Relaxed structures from a DFT study of Cd substituting for Al at the Σ9 (221)[1-10] symmetric tilt grain boundary in fcc Al; one Cd atom per 0.48 nm² of boundary, pulled along its normal at 0 K with the lateral lattice held, 80-site bicrystal 5.6 Å across at its narrowest with boundaries 14 Å apart

They can include metastable forms, forms that only their symmetry keeps from distorting, and reference structures, such as a clean host or a free molecule. Many lattices were held, and may come from another functional. Learned potentials proposed many of the starting structures, and made any amorphous part.

A periodic cell (78 Al and 2 Cd atoms), relaxed in RPBE with the lattice held, which leaves a tensile stress of 5.5 GPa along z:
80
Lattice="5.7459 0 0 2.8729 8.6188 0 0 0 30.4495" pbc="T T T"
Al 7.147 4.841 0.702
Al 4.334 4.851 0.699
Cd 2.862 7.351 0.937
Al 5.738 7.366 1.459
Al 4.304 1.348 1.974
Al 1.434 1.356 1.963
Al 2.87 3.689 2.913
Al 5.74 3.687 2.933
Al 4.295 6.1 3.673
Al 7.186 6.097 3.672
Al 5.739 8.558 4.199
Al 2.866 8.553 4.252
Al 1.434 2.318 5.065
Al 4.299 2.317 5.074
Al 5.741 4.73 5.822
Al 2.864 4.721 5.851
Al 4.307 7.162 6.494
Al 7.171 7.162 6.486
Al 2.862 0.942 7.216
Al 5.742 0.938 7.205
Al 4.305 3.348 7.999
Al 1.424 3.352 8.009
Al 2.868 5.746 8.73
Al 5.732 5.746 8.723
Al 4.298 8.18 9.391
Al 7.176 8.189 9.363
Al 2.867 1.974 10.142
Al 5.732 1.973 10.153
Al 4.3 4.352 11.016
Al 7.174 4.356 10.966
Al 2.853 6.816 11.54
Al 5.743 6.812 11.539
Al 1.427 0.604 12.287
Al 4.296 0.603 12.306
Al 2.865 2.944 13.248
Al 5.734 2.934 13.253
Al 4.301 5.547 13.752
Cd 7.176 5.566 14.254
Al 2.89 8.073 14.521
Al 5.704 8.064 14.526
Al 4.301 3.427 15.834
Al 1.429 3.268 15.966
Al 2.89 1.045 16.815
Al 5.718 1.046 16.817
Al 4.305 7.191 17.207
Al 7.177 7.192 17.3
Al 2.875 4.82 18.015
Al 5.733 4.82 18.016
Al 1.431 2.466 18.936
Al 4.304 2.466 18.933
Al 2.874 8.617 19.548
Al 5.736 8.615 19.545
Al 4.304 6.217 20.237
Al 7.178 6.217 20.246
Al 2.868 3.869 21.074
Al 5.745 3.869 21.069
Al 1.436 1.436 21.742
Al 4.307 1.433 21.732
Al 2.872 7.645 22.427
Al 5.745 7.644 22.426
Al 4.309 5.292 23.236
Al 7.182 5.291 23.234
Al 2.875 2.883 23.927
Al 5.745 2.88 23.917
Al 1.437 0.448 24.591
Al 4.313 0.447 24.587
Al 2.877 6.72 25.418
Al 5.75 6.721 25.428
Al 4.32 4.32 26.112
Al 7.182 4.318 26.109
Al 2.879 1.852 26.727
Al 5.751 1.851 26.726
Al 4.322 8.119 27.652
Al 7.18 8.119 27.653
Al 2.877 5.744 28.354
Al 5.748 5.745 28.452
Al 1.464 3.274 28.841
Al 4.291 3.275 28.845
Al 5.752 1.055 29.704
Al 2.88 0.891 29.832

A periodic cell (78 Al and 2 Cd atoms), relaxed in RPBE with the lattice held, which leaves a tensile stress of 6.2 GPa along z:
80
Lattice="5.7459 0 0 2.8729 8.6188 0 0 0 31.2875" pbc="T T T"
Cd 2.796 7.123 0.422
Al 4.253 4.548 1.089
Al 7.098 4.516 1.071
Al 5.694 6.998 1.799
Al 1.401 0.968 1.863
Al 4.258 0.957 1.883
Al 2.819 3.199 3.168
Al 5.691 3.207 3.204
Al 4.236 5.731 3.935
Al 7.156 5.727 3.936
Al 2.824 8.275 4.319
Al 5.698 8.268 4.406
Al 1.39 1.98 5.384
Al 4.261 1.983 5.393
Al 2.824 4.421 6.149
Al 5.699 4.44 6.101
Al 4.265 6.915 6.719
Al 7.137 6.914 6.714
Al 5.704 0.679 7.536
Al 2.827 0.687 7.556
Al 1.389 3.105 8.359
Al 4.271 3.104 8.355
Al 2.835 5.531 9.013
Al 5.7 5.538 8.98
Al 4.265 7.971 9.7
Al 7.142 7.974 9.684
Al 2.834 1.756 10.54
Al 5.7 1.752 10.552
Al 1.395 4.167 11.275
Al 4.271 4.163 11.366
Al 2.83 6.638 11.845
Al 5.71 6.634 11.838
Al 1.399 0.396 12.733
Al 4.268 0.403 12.742
Al 2.837 2.787 13.649
Al 5.701 2.778 13.657
Al 4.279 5.465 14.111
Cd 7.153 5.504 14.454
Al 2.864 8.02 15.076
Al 5.687 8.01 15.081
Al 4.33 3.601 16.316
Al 1.459 3.503 16.508
Al 2.911 1.242 17.256
Al 5.748 1.242 17.253
Al 4.323 7.394 17.711
Al 7.195 7.385 17.747
Al 2.902 5.04 18.557
Al 5.755 5.036 18.553
Al 1.458 2.667 19.432
Al 4.333 2.669 19.419
Al 2.895 0.209 20.013
Al 5.773 0.209 20.016
Al 4.333 6.457 20.789
Al 7.206 6.455 20.789
Al 2.897 4.09 21.576
Al 5.772 4.093 21.589
Al 4.336 1.655 22.236
Al 1.464 1.657 22.25
Al 2.902 7.91 22.995
Al 5.777 7.909 22.992
Al 4.339 5.531 23.762
Al 7.217 5.53 23.757
Al 2.91 3.098 24.429
Al 5.782 3.107 24.439
Al 1.47 0.744 25.249
Al 4.351 0.742 25.24
Al 5.784 6.992 25.906
Al 2.91 6.991 25.954
Al 4.346 4.535 26.582
Al 7.232 4.534 26.584
Al 2.922 2.183 27.452
Al 5.792 2.186 27.462
Al 4.366 8.44 28.314
Al 7.225 8.438 28.318
Al 5.792 5.981 28.644
Al 2.924 6.002 28.739
Al 1.488 3.687 29.626
Al 4.368 3.692 29.654
Al 2.915 1.301 30.511
Al 5.788 1.287 30.477

A periodic cell (78 Al and 2 Cd atoms), relaxed in RPBE with the lattice held, which leaves a tensile stress of 5.1 GPa along z:
80
Lattice="5.7459 0 0 2.8729 8.6188 0 0 0 32.1256" pbc="T T T"
Cd 2.86 6.567 0.512
Al 1.42 3.777 1.113
Al 4.317 3.781 1.112
Al 5.737 6.41 1.565
Al 1.443 0.487 1.689
Al 4.289 0.488 1.688
Al 5.738 2.542 3.302
Al 2.866 2.553 3.29
Al 4.282 5.179 3.749
Al 7.193 5.179 3.751
Al 2.862 7.811 4.003
Al 5.736 7.82 4.086
Al 1.424 1.315 5.514
Al 4.303 1.31 5.513
Al 2.864 3.908 5.982
Al 5.737 3.928 5.95
Al 4.301 6.532 6.362
Al 7.175 6.532 6.37
Al 2.863 0.055 7.743
Al 5.738 0.057 7.739
Al 1.425 2.648 8.194
Al 4.304 2.647 8.184
Al 2.863 5.249 8.639
Al 5.739 5.251 8.61
Al 4.3 7.395 10.029
Al 7.171 7.413 10.018
Al 2.863 1.33 10.389
Al 5.737 1.323 10.391
Al 4.302 3.944 10.82
Al 1.429 3.953 10.839
Al 2.867 6.085 12.233
Al 5.732 6.082 12.23
Al 1.427 0.083 12.772
Al 4.298 0.064 12.79
Al 5.724 2.643 12.982
Al 2.878 2.653 12.983
Al 4.294 4.751 14.554
Cd 7.167 4.461 14.969
Al 2.874 7.314 14.968
Al 5.728 7.311 14.968
Al 4.313 4.01 17.45
Al 4.309 7.756 17.548
Al 7.183 7.756 17.539
Al 1.441 3.917 17.765
Al 2.89 1.555 18.442
Al 5.735 1.553 18.439
Al 2.883 5.863 19.323
Al 5.738 5.861 19.317
Al 4.31 3.352 20.399
Al 1.435 3.297 20.504
Al 2.874 0.813 21.164
Al 5.739 0.809 21.157
Al 7.18 6.988 21.649
Al 4.308 6.999 21.665
Al 2.876 4.673 22.576
Al 5.742 4.673 22.585
Al 1.436 2.226 23.277
Al 4.309 2.233 23.253
Al 2.87 8.418 23.962
Al 5.745 8.418 23.967
Al 4.309 6.074 24.75
Al 7.182 6.07 24.741
Al 2.875 3.635 25.412
Al 5.745 3.638 25.42
Al 1.436 1.241 26.138
Al 4.309 1.242 26.136
Al 2.872 7.509 26.905
Al 5.747 7.505 26.904
Al 4.31 5.046 27.532
Al 7.185 5.046 27.529
Al 2.873 2.629 28.323
Al 5.747 2.63 28.323
Al 1.438 0.301 29.25
Al 4.304 0.302 29.25
Al 2.874 6.468 29.643
Al 5.747 6.452 29.639
Al 1.432 4.075 30.418
Al 4.318 4.074 30.416
Al 2.87 1.672 31.483
Al 5.741 1.658 31.484

A periodic cell (78 Al and 2 Cd atoms), relaxed in RPBE with the lattice held, which leaves a tensile stress of 4.7 GPa along z:
80
Lattice="5.7459 0 0 2.8729 8.6188 0 0 0 31.7066" pbc="T T T"
Cd 2.858 6.696 0.532
Al 1.417 3.914 1.089
Al 4.315 3.917 1.089
Al 5.733 6.529 1.551
Al 1.44 0.572 1.722
Al 4.285 0.576 1.721
Al 2.865 2.685 3.221
Al 5.737 2.671 3.23
Al 4.283 5.275 3.728
Al 7.192 5.276 3.73
Al 2.861 7.856 4.032
Al 5.735 7.857 4.116
Al 1.424 1.412 5.397
Al 4.3 1.408 5.397
Al 2.864 3.961 5.933
Al 5.737 3.98 5.902
Al 4.3 6.527 6.389
Al 7.174 6.525 6.396
Al 2.861 0.118 7.583
Al 5.737 0.119 7.574
Al 1.423 2.656 8.11
Al 4.303 2.658 8.107
Al 2.861 5.191 8.637
Al 5.735 5.195 8.609
Al 4.298 7.415 9.827
Al 7.17 7.43 9.815
Al 2.862 1.298 10.268
Al 5.735 1.293 10.271
Al 1.425 3.86 10.795
Al 4.299 3.858 10.797
Al 2.862 6.068 12.013
Al 5.732 6.066 12.009
Al 4.297 8.616 12.607
Al 7.168 8.605 12.628
Al 2.875 2.514 12.903
Al 5.721 2.505 12.906
Al 4.292 4.689 14.317
Cd 7.166 4.444 14.712
Al 2.872 7.244 14.78
Al 5.724 7.238 14.779
Al 4.31 3.973 17.18
Al 4.305 7.711 17.33
Al 7.178 7.709 17.323
Al 1.437 3.889 17.487
Al 2.885 1.525 18.139
Al 5.731 1.524 18.137
Al 2.881 5.804 19.075
Al 5.735 5.804 19.069
Al 4.309 3.298 20.096
Al 1.434 3.246 20.201
Al 5.738 0.776 20.845
Al 2.873 0.78 20.851
Al 4.307 6.985 21.379
Al 7.179 6.974 21.365
Al 2.875 4.645 22.242
Al 5.74 4.645 22.25
Al 4.307 2.213 22.932
Al 1.434 2.205 22.958
Al 2.869 8.41 23.642
Al 5.744 8.411 23.649
Al 4.308 6.063 24.394
Al 7.181 6.057 24.386
Al 2.874 3.631 25.068
Al 5.743 3.634 25.074
Al 1.434 1.24 25.8
Al 4.308 1.241 25.797
Al 2.87 7.504 26.542
Al 5.745 7.5 26.543
Al 4.309 5.055 27.169
Al 7.182 5.055 27.165
Al 2.871 2.633 27.953
Al 5.745 2.636 27.956
Al 1.436 0.305 28.867
Al 4.302 0.306 28.87
Al 2.873 6.481 29.272
Al 5.745 6.471 29.286
Al 1.431 4.091 30.01
Al 4.316 4.09 30.01
Al 2.867 1.704 31.079
Al 5.738 1.688 31.08

A periodic cell (78 Al and 2 Cd atoms), relaxed in RPBE with the lattice held, which leaves a tensile stress of 5.5 GPa along z:
80
Lattice="5.7459 0 0 2.8729 8.6188 0 0 0 31.497" pbc="T T T"
Cd 2.91 7.029 0.413
Al 1.466 4.387 1.079
Al 4.365 4.378 1.071
Al 5.779 6.895 1.654
Al 1.463 0.892 1.781
Al 4.316 0.891 1.777
Al 2.902 3.067 3.182
Al 5.774 3.064 3.2
Al 4.316 5.635 3.804
Al 7.234 5.634 3.812
Al 2.898 8.212 4.108
Al 5.771 8.208 4.212
Al 1.459 1.82 5.403
Al 4.337 1.818 5.404
Al 2.898 4.32 6.013
Al 5.769 4.34 5.974
Al 4.332 6.884 6.481
Al 7.206 6.88 6.485
Al 2.894 0.519 7.606
Al 5.769 0.519 7.599
Al 1.454 3.014 8.215
Al 4.335 3.014 8.217
Al 2.893 5.539 8.733
Al 5.766 5.545 8.699
Al 4.325 7.813 9.839
Al 7.199 7.823 9.827
Al 2.891 1.654 10.396
Al 5.762 1.65 10.414
Al 1.454 4.224 10.916
Al 4.332 4.225 10.929
Al 5.757 6.515 12.046
Al 2.89 6.513 12.053
Al 1.443 0.328 12.853
Al 4.314 0.324 12.869
Al 2.899 2.85 13.039
Al 5.756 2.846 13.062
Al 4.339 5.167 14.3
Cd 7.221 5.131 14.599
Al 5.725 7.794 15.21
Al 2.879 7.868 15.23
Al 4.273 3.849 16.861
Al 1.399 3.74 17.088
Al 2.858 1.371 17.532
Al 5.703 1.362 17.501
Al 4.287 7.505 17.838
Al 7.154 7.499 17.859
Al 2.855 5.264 19.018
Al 5.705 5.263 19.018
Al 4.283 2.791 19.726
Al 1.406 2.774 19.782
Al 5.716 0.303 20.236
Al 2.844 0.305 20.253
Al 4.279 6.616 21.175
Al 7.153 6.607 21.171
Al 2.846 4.187 21.882
Al 5.715 4.19 21.896
Al 1.406 1.737 22.534
Al 4.28 1.736 22.51
Al 2.841 8.013 23.328
Al 5.718 8.014 23.33
Al 4.277 5.612 24.06
Al 7.155 5.609 24.055
Al 2.845 3.174 24.708
Al 5.715 3.182 24.719
Al 1.401 0.816 25.518
Al 4.282 0.816 25.518
Al 2.842 7.053 26.231
Al 5.715 7.053 26.199
Al 4.274 4.598 26.864
Al 7.156 4.598 26.859
Al 2.841 2.227 27.69
Al 5.716 2.232 27.701
Al 4.282 8.473 28.544
Al 7.145 8.475 28.541
Al 5.71 6.029 28.945
Al 2.836 6.041 29.003
Al 1.398 3.704 29.845
Al 4.276 3.703 29.834
Al 2.849 1.308 30.703
Al 5.72 1.303 30.691
